## V_O near the SiO2/Si(001) interface, 0.2 Å into the Si from interface 2, at a site bonded to 2 Si
hybrid DFT (HSE06) results
remark: one site in one model; one charge is only metastable; this method missed its lab check; includes rebonding
total mass-weighted displacement, +2/0: 9.2 amu^½ Å

## low-density a-InGaZnO4 (ρ = 4.75 g/cm³), In atom (bonded to 5 O; 2.74 Å from the defect) at interstitial H (charge -1; as a hydroxyl; nearest metals In at 2.7 Å, In at 2.8 Å, In at 2.8 Å, Ga at 2.8 Å and Ga at 2.9 Å)
DFT (r2SCAN) results
remark: not checked against measurements; a learned potential made the glass; it may ionize in a larger cell; metals trap two of the electrons, and in HSE06 such forms are almost never as stable as charge +1; includes a lasting rearrangement of the glass; without the cell's charged background, about 0.2 eV higher per unit of positive charge; with the core hole its sign may differ
ΔEB(In 1s, initial state) with respect to the pristine-film In average: 0.69 eV
initial-state In 1s core-level binding energy shift relative to the same atom in the defect-free structure: 0.44 eV

## a 6-atom Sb cluster on a free monolayer of MoS2, with one top S in 16 missing, lowest form found, unreacted with the surface
r²SCAN+rVV10 results
remark: this method missed its lab check; each separated part has a vacancy of its own
−E_form per atom of the adsorbed cluster, relative to isolated adatoms (positive = stable): -0.57 eV
E_(N−1) + E1 − EN (adsorbed clusters and isolated adatom): -0.40 eV
fragmentation energy into adsorbed clusters of 4 and 2 atoms: 0.79 eV
fragmentation energy into adsorbed clusters of 3 and 3 atoms: 1.47 eV

## potassium–yttrium neutral-atom pair in isolation, lowest state found, classical two-body scattering using the repulsive portion of V(R), COM collision energy
scalar-relativistic r²SCAN results
remark: not checked against measurements
transport cross-section σtr at E = 100 eV: 4.40 Å²
transport cross-section σtr at E = 300 eV: 2.56 Å²
transport cross-section σtr at E = 1000 eV: 1.25 Å²
transport cross-section σtr at E = 3000 eV: 0.599 Å²

## gas-phase reaction SiF3(OMe) → SiF3 + OMe
a collision-limit estimate on ωB97M-V//PBE0-D3(BJ) results
remark: not checked against measurements
upper-bound log10 k(p→∞) at 200 °C, with k in s⁻¹: -39.0
upper-bound log10 k(p→∞) at 300 °C, with k in s⁻¹: -28.9
upper-bound log10 k(p→∞) at 400 °C, with k in s⁻¹: -21.8

## single Ag atom adsorbed at the B step edge (triangular microfacet) of Cu(111)
DFT-PBEsol results
remark: the same calculation in r2SCAN+rVV10 missed its lab check on barriers
upper-terrace surface diffusion activation energy, hop mechanism: 0.044 eV
Ea for hopping along the step foot: 0.316 eV
interlayer hopping barrier Ea, upper step edge → lower terrace: 0.446 eV
Ehrlich–Schwoebel barrier for hopping (step-descent saddle energy minus terrace saddle energy): 0.395 eV
step-down diffusion barrier via atomic exchange, relative to the upper-edge site: 0.291 eV
ES barrier for descent by exchange, E_saddle(step) − E_saddle(terrace): 0.240 eV

## reaction MoO2Br2(g) + 10 SiH3Cl(g) → MoSi2(s) + SiBr2(g) + 5 SiCl2(g) + 2 SiO(g) + 15 H2(g)
ωB97M(2) with measured sublimation enthalpies and rev-vdW-DF2's formation energy of the solid results
remark: the same calculation in ωB97M-V missed its lab check
heat of reaction at 298 K (ΔH): 7.89 eV

## thermal (plasma-free) ALD of Mo on Mo(111), MoO2Cl2 + O2 chemistry, doses: 10 Pa for 2 s then 100 Pa for 10 s, with 5 s purges
a mean-field microkinetic model on rev-vdW-DF2 (worse than guessing on published processes) results
remark: this model missed its lab check; saturation is unsure, as dense layers rebuild the surface; no growth of Mo, with solid MoO2 favoured; that may be false, as this functional puts deposition too far uphill
net areal density of Mo atoms added per cycle at 100 °C: 0.00 atoms/nm²
net areal density of Mo atoms added per cycle at 200 °C: 0.00 atoms/nm²
net areal density of Mo atoms added per cycle at 300 °C: 0.00 atoms/nm²
net areal density of Mo atoms added per cycle at 400 °C: 0.00 atoms/nm²

## reaction AlCpCl2* → AlCpCl* + Cl* on Al/Sc-terminated Al3Sc(111)
r²SCAN+rVV10//rev-vdW-DF2 results
remark: this method puts whole depositions too far uphill
surface reaction energy ΔE, each adsorbate in its own cell: -0.13 eV

## pre-reaction complex of the gas-phase ligand exchange SiHCl3 + Al(C2H5)3 → SiHCl2CH2CH3 + Al(C2H5)2Cl, S = 0
ωB97M-V//ωB97X-D3(BJ) results
remark: not checked against measurements
relative enthalpy ΔH at 298 K (isolated reactants taken as zero): -24.5 kJ mol⁻¹

## polar orthorhombic (Pca21) Hf0.5Zr0.5O2 with Mg on 6.25% of the cation sites and compensating vacancies on 3.12% of the O sites, (111) film at 0% biaxial strain, one quasi-random Hf15Zr15Mg2O62 cell
r²SCAN+rVV10 results
remark: not checked against measurements
a-axis lattice parameter: 5.229 angstrom
b-axis lattice constant: 5.051 angstrom
c-axis lattice parameter: 5.064 angstrom

## fluorite-type NiSi2(111) (Si termination) annealed after random deposition of 8.0 oxygen atoms per nm², 151 Å² surface cell, as-cut distance 0.78 Å from the topmost layer to the (Ni) layer beneath, average of 2 structures
PBEsol + Boltzmann transport results
remark: the same calculation in r2SCAN missed its lab check on pure metals
diffusivity of surface scattering, 1 - p (0 if perfectly specular): 0.763
Δρ·d per surface, thick-film limit: 21.60 μΩ cm nm

## bare W(110), reaction Ru(tmm)(CO)3 → C7H5O3Ru* + H* (by C-H scission; Ru(tmm)(CO)3 = tricarbonyl(trimethylenemethane)ruthenium) at a full inhibitor layer of pyridine (bound by pyridine → C5H4N* + ½ H2; 4.7 per nm²), less one molecule per cell,, 1.48 nm² cell, gas at 10 Pa
transition-state theory on r²SCAN+rVV10 results
remark: not checked against measurements; assumes that the H is carried off; from a constrained structure, not a true saddle; the inhibitors move aside, over an unknown barrier; the top may be a constrained point on the way into the layer; with estimated vibrations
log10 of the site-normalised net rate (s⁻¹) at 150 °C, parallel reactions not considered: -2.8
log10 of the site-normalised net rate (s⁻¹) at 250 °C, parallel reactions not considered: -2.9
log10 of the site-normalised net rate (s⁻¹) at 350 °C, parallel reactions not considered: -2.9

## a-MoO3 with 4.1 OH/nm² (Mo native oxide model), reaction O-H* + Hf(NEtMe)4 → O-Hf(NEtMe)3* + HNEtMe (Hf(NEtMe)4 = tetrakis(ethylmethylamido)hafnium), simulation cell cross-section 1.46 nm²
r²SCAN+rVV10 results
remark: not checked against measurements; one patch of a glass that a learned potential made
ΔE, separated reactants → adsorbed products: -2.71 eV
reaction energy between isolated reactants and isolated products: -1.94 eV
reaction energy for desorption of the gaseous product: 0.77 eV

## gaseous WMe3, name: trimethyltungsten
ωB97M-V//ωB97X-D3(BJ) results
remark: spin-contaminated
W-centred 5d character of the orbital holding the additional electron in the structurally relaxed anion: 40 %
W-centred 6s character of the orbital holding the additional electron in the structurally relaxed anion: 28 %
weight of the relaxed anion's excess-electron orbital outside the span of the occupied free-atom shells: 25 %
rms radius of the anion orbital holding the extra electron after geometry relaxation: 2.9 angstrom

## B1 N1 (F-43m, no. 216), V_B–V_N, charge -1, spin 1/2, about Cs symmetry, nucleus: N with 4 B at 1.56 to 1.59 Å, 2.44 Å from the atom with the most spin
hybrid DFT (HSE06) results
¹⁴N isotropic hyperfine coupling constant: 7.22 MHz
b(¹⁴N) in A∥ = a + 2b: 2.33 MHz
¹⁴N nuclear quadrupole coupling constant: 0.09 MHz
spin density integrated over the atom's Voronoi cell: 0.036 electrons
Ns↑ − Ns↓ in the atom's PAW sphere: 0.003 electrons
local p-channel spin population (PAW-sphere projection): 0.028 electrons